formula	space group	case	theory	closest ruthenium–selenium distance, charge state +2 [angstrom]	off-centre displacement of the Ru atom at charge +2 [angstrom]	closest ruthenium–selenium distance, charge state +1 [angstrom]	off-centre displacement of the Ru atom at charge +1 [angstrom]	closest ruthenium–selenium distance, charge state 0 [angstrom]	off-centre displacement of the Ru atom at charge 0 [angstrom]
ordered Mg₀.₅Zn₀.₅Se	P4̄m2	ruthenium substituting for zinc (Ru_{Zn}), ordered phase of the alloy	HSE06	2.35	0.01	2.40	0.15	2.53	0.00